Calculated properties

## Cd₃HgZn₂S₆ [Cm]
PET-OMat-S (machine-learned potential) results
ΔE_f: -0.60 eV/atom

## CuAlSiSe₄ [I4̄], (001) in-plane biaxial strain of -3%
LDA results
volume per atom: 21.3 Å3/atom

## zinc-blende HfN, (110) in-plane biaxial strain of -1%
PW91 results
electronic DOS in a window of about ±0.2 eV centered on the Fermi energy: 0.317 states/eV per atom
average v_F: 7.447 10⁵ m/s

## PbSb2S2Te2 [R-3m]
LDA results
lowest Γ-point phonon frequency excluding acoustic modes (imaginary reported as negative): 39.69 cm⁻¹

## ordered GaTe₀.₇₅Se₀.₂₅ [P3̄m1], P3̄m1 atomic arrangement with 17% mixed pairs
PET-MAD-S 1.6+D3(BJ) (machine-learned potential) results
B_0: 28 GPa

## Ge₂ZrSiO₆ [P4/mmm]
SevenNet-l3i5 (machine-learned potential) results
volume per atom: 12.1 Å3/atom

## GaAl2As3 [Cmcm], at 6 GPa
PBE results
remark: doubtful
b: 22.66 Å

## B3 TiC
LDA results
theoretical minimum direct energy gap: 0.303 eV

## TiSn₂S₆ [P3̄m1]
LDA results
harmonic mean of the directional hole effective masses: 0.892 m_e

## KCsClI [P4/mmm]
PBEsol results
theoretical bandgap: 3.93 eV

## TiCu2Al [P4/mmm]
PBE results
lowest Γ-point phonon frequency excluding acoustic modes (imaginary reported as negative): 120.8 cm⁻¹

## sphalerite (ZnS), (001) in-plane biaxial strain of +1%
LDA results
ρ_calc: 4.303 g/cm3
mean NN distance: 2.303 Å
shortest bond length from S to its first coordination sphere: 2.303 Å
d_max from S to its first coordination shell: 2.303 Å
strain component in the direction normal to (001): -1.230 %
experiment: unstrained ZnS (sphalerite, F-43m): density = 4.09 g/cm³

## PbCaRu₂O₆ [I4̄2m], uniaxial strain ε = -3% along [100]
PBE results
net magnetization: 0.34 μB per atom

## ordered Sc₀.₅In₀.₅N [P4/mmm], under 4.5 GPa
HSEsol results
theoretical bandgap: 1.53 eV

## Li2CdSn [P-6m2]
PBEsol results
theoretical bandgap: 0.00 eV

## TaMoSe4 [Pmmn], -1.5% biaxial strain in the (010) plane
PBE+D3(BJ) results
E(ε) − E(0): 6.013 meV atom⁻¹
mean in-plane stress (negative in compression): -3.176 GPa

## Rb₂AgMnF₆ [Fm3̄m], uniaxial strain ε = +0.8% along [111]
PBEsol results
electronic DOS in a window of about ±0.2 eV centered on the Fermi energy: 0.215 states/eV per atom
spin polarization near E_F: 100 %
largest local magnetic moment (spin contribution): 3.333 μB
E(ε) − E(0): 0.124 meV atom⁻¹
stress along the uniaxial loading direction (positive for tension): 0.320 GPa

## Sc₃AlO₆ [R3̄]
LAK results
CBM effective mass: 2.60 m_e

## Na₃HF₂ [C2/m], uniaxial strain ε = -1.6% along [100]
PBE results
volume per atom: 13.1 Å3/atom

## HfZrSnSiO8 [Pmmm], +6.75% shear strain between [010] and [100]
PBEsol results
E(ε) − E(0): 22.24 meV atom⁻¹
σ_shear: 9.243 GPa

## NbWMo2S8 [P3m1], +1% biaxial strain in the (0001) plane
GFN1-xTB (tight binding) results
electronic DOS in a window of about ±0.4 eV centered on the Fermi energy: 0.239 states/eV per atom
E(ε) − E(0): 2.136 meV atom⁻¹
mean in-plane stress (negative in compression): 1.852 GPa

## ScHf₅ [P6̄2m]
PBE results
volume per atom: 22.8 Å3/atom

## GeC₃O₈ [C2], uniaxial strain ε = +3% along [100]
r2SCAN results
a-axis lattice constant: 6.098 Å
b: 5.866 Å
c-axis length: 6.036 Å
ρ_calc: 3.640 g/cm3
mean NN distance: 1.403 Å
shortest bond length from C to its first coordination sphere: 1.363 Å

## AgCuSn [I4/mmm]
PET-OMAD-S (machine-learned potential) results
ΔE_f: 0.02 eV/atom

## BaAl₂ [Fd3̄m]
PBE results
B_0: 42 GPa

## Cr₂CN [P6̄m2], uniaxial strain ∥ [0001]: -4.5%, transverse dimensions constant
PBE results
electronic DOS in a window of about ±0.2 eV centered on the Fermi energy: 0.459 states/eV per atom
E(ε) − E(0): 47.51 meV atom⁻¹
stress along the uniaxial loading direction (positive for tension): -42.57 GPa

## MgZn₂O₃ [Imm2], uniaxial strain ∥ [001]: +2.4%, transverse dimensions constant
PBEsol results
mean NN distance: 1.985 Å
shortest bond length from O to its first coordination sphere: 1.978 Å
d_max from O to its first coordination shell: 1.996 Å

## KBiSn2O6 [Amm2], +1% uniaxial strain along [010]
SevenNet-0+D3(BJ) (machine-learned potential) results
volume per atom: 13.9 Å3/atom

## InBNAs [P3m1]
rev-vdW-DF2 results
remark: doubtful: the cell's symmetry or starting geometry may have kept it from a lower structure
ΔE_f: 0.50 eV/atom

## cubic BaTiO₃, uniaxial strain ε = +2% along [111]
GW (G₀W₀@PBE) results
theoretical bandgap: 2.82 eV
experiment: unstrained BaTiO3 (Pm-3m): band gap = 3.41 eV (thermal gap from high-temperature equilibrium conductivity (above 600 C), conductivity minimum vs PO2)

## Pb2SiGe3 [Cm]
r2SCAN results
ΔE_f: 0.20 eV/atom

## Ta₂O₅ [I4/mmm]
SevenNet-l3i5 (machine-learned potential) results
ΔE_f: -2.72 eV/atom
experiment: Ta2O5 (β, orthorhombic): formation enthalpy = -2047.3 kJ/mol